[r2SCAN + transition-state theory with r2SCAN vibrations] orthorhombic Rh2 Si1 (Pnma, No. 62), Si vacancy (remark: this method missed its lab check on diffusion in compounds): log10 of the defect's own diffusion coefficient in cm²/s at 300 °C (along a) = -23.7
[PBEsol + transition-state theory with r2SCAN vibrations] adatom of silicon on the Si–Zr-terminated (001) facet of ZrSi in the CrB structure, unreconstructed surface (remark: the same calculation in r2SCAN missed its lab check on pure metals' adatoms; this ideal face wouldn't be stable in equilibrium): log10 of the defect's own diffusion coefficient in cm²/s at 300 °C (along [100]) = -11.5
[r2SCAN + transition-state theory with r2SCAN vibrations] Si_ad on Si-terminated I4/mmm Pt2Si(001), most stable termination, unreconstructed (remark: this method missed its lab check on pure metals' adatoms; this ideal face wouldn't be stable in equilibrium): log10 of the defect's own diffusion coefficient in cm²/s at 300 °C = -4.8, log10 of the surface mass-transport diffusivity δD in cm³/s at 100 °C (stoichiometric crystal) = -39.9, log10 of the surface mass-transport diffusivity δD in cm³/s at 300 °C (stoichiometric crystal) = -29.7, log10 of the surface mass-transport diffusivity δD in cm³/s at 400 °C (stoichiometric crystal) = -26.9
[PBEsol + transition-state theory with r2SCAN vibrations] orthorhombic Ir1 Si1 (Pnma, No. 62), Si vacancy (remark: the same calculation in r2SCAN missed its lab check on diffusion in compounds; the perfect crystal would probably distort at 0 K; a lower path may exist; the crystal distorts easily, so it may depend on the cell; an unusually small prefactor, for which the harmonic approximation is untested): log10 of the defect's own diffusion coefficient in cm²/s at 300 °C (along a) = -16.8
[r2SCAN + transition-state theory with r2SCAN vibrations] Al_ad on Ca-terminated C15-Al2Ca(111), lowest-energy displacement pattern found for the top atoms in the termination's own unit cell (remark: this method missed its lab check on pure metals' adatoms; uses lower magnetic states in which it wasn't relaxed; this form of the face wouldn't be stable in equilibrium): log10 of the defect's own diffusion coefficient in cm²/s at 300 °C = -7.8, log10 of the surface mass-transport diffusivity δD in cm³/s at 100 °C (stoichiometric crystal) = -30.2, log10 of the surface mass-transport diffusivity δD in cm³/s at 300 °C (stoichiometric crystal) = -22.7, log10 of the surface mass-transport diffusivity δD in cm³/s at 400 °C (stoichiometric crystal) = -20.7
[r2SCAN + transition-state theory with r2SCAN vibrations] single Cu adatom on the fcc Cu (311) surface, unreconstructed surface (remark: this method missed its lab check): log10 of the defect's own diffusion coefficient in cm²/s at 300 °C (along [0-11]) = -5.5, log10 of the surface mass-transport diffusivity δD in cm³/s at 100 °C (along [0-11]) = -18.0, log10 of the surface mass-transport diffusivity δD in cm³/s at 300 °C (along [0-11]) = -15.3, log10 of the surface mass-transport diffusivity δD in cm³/s at 400 °C (along [0-11]) = -14.6
[r2SCAN + transition-state theory with r2SCAN vibrations] Mo3Si (Pm-3n), Mo-Si divacancy (remark: this method missed its lab check on diffusion in compounds): log10 of the defect's own diffusion coefficient in cm²/s at 300 °C = -18.9
[r2SCAN + transition-state theory with r2SCAN vibrations] Al3Y (P63/mmc), interstitial Y (remark: this method missed its lab check on diffusion in compounds; a lower path may exist): log10 of the defect's own diffusion coefficient in cm²/s at 300 °C (along c) = -15.2
[PBEsol + transition-state theory with r2SCAN vibrations] orthorhombic Ni1 Si1 (Pnma, No. 62), Ni vacancy (remark: the same calculation in r2SCAN missed its lab check on diffusion in compounds; a lower path may exist): log10 of the defect's own diffusion coefficient in cm²/s at 300 °C (along b) = -19.0
[r2SCAN + transition-state theory with r2SCAN vibrations] cubic Ni1 Si2 (Fm-3m, No. 225), Ni_Si–V_Si defect complex (remark: this method missed its lab check on diffusion in compounds): log10 of the defect's own diffusion coefficient in cm²/s at 300 °C = -16.1
[RPBE + transition-state theory with r2SCAN vibrations] Al adatom on Al-terminated L12 Al3Sc(110), most stable termination, unreconstructed (remark: the same calculation in r2SCAN missed its lab check on pure metals' adatoms): log10 of the defect's own diffusion coefficient in cm²/s at 300 °C (along [001]) = -8.9, log10 of the surface mass-transport diffusivity δD in cm³/s at 100 °C (along [001], stoichiometric crystal) = -23.2, log10 of the surface mass-transport diffusivity δD in cm³/s at 300 °C (along [001], stoichiometric crystal) = -18.2, log10 of the surface mass-transport diffusivity δD in cm³/s at 400 °C (along [001], stoichiometric crystal) = -16.8
[RPBE + transition-state theory with r2SCAN vibrations] Al vacancy on the Al-terminated (101) surface of I4/mmm Al4Ca, most stable termination, unreconstructed (remark: the same calculation in r2SCAN missed its lab check on pure metals' adatoms; the barrier is too low for transition-state theory; this ideal face wouldn't be stable in equilibrium): log10 of the defect's own diffusion coefficient in cm²/s at 300 °C (along [010]) = -2.5, log10 of the surface mass-transport diffusivity δD in cm³/s at 100 °C (along [010], stoichiometric crystal) = -14.3, log10 of the surface mass-transport diffusivity δD in cm³/s at 300 °C (along [010], stoichiometric crystal) = -12.2, log10 of the surface mass-transport diffusivity δD in cm³/s at 400 °C (along [010], stoichiometric crystal) = -11.6
[RPBE + transition-state theory with r2SCAN vibrations] orthorhombic Al1 Cu3 (Pmmn, No. 59), Al vacancy, with b the longer of the a and b axes (remark: the same calculation in r2SCAN missed its lab check on diffusion in compounds; its lowest form is Cu vacancy plus Cu on Al's site): log10 of the defect's own diffusion coefficient in cm²/s at 300 °C (along c) = -31.3
[r2SCAN + transition-state theory with r2SCAN vibrations] cubic Al3 Lu1 (Pm-3m, No. 221), Lu_Al–V_Al defect complex (remark: this method missed its lab check on diffusion in compounds): log10 of the defect's own diffusion coefficient in cm²/s at 300 °C = -12.1
[r2SCAN + transition-state theory with r2SCAN vibrations] orthorhombic Al1 Zr1 (Cmcm, No. 63), Zr vacancy (remark: this method missed its lab check on diffusion in compounds; its lowest form is Al vacancy plus Al on Zr's site; uses lower magnetic states in which it wasn't relaxed): log10 of the defect's own diffusion coefficient in cm²/s at 300 °C (along a) = -17.3
[r2SCAN + transition-state theory with r2SCAN vibrations] the Al adatom on Al/Cu-terminated D513 Cu2Al3(11-20), ideal cut (remark: this method missed its lab check on pure metals' adatoms; this ideal face wouldn't be stable in equilibrium): log10 of the defect's own diffusion coefficient in cm²/s at 300 °C (along [001]) = -6.7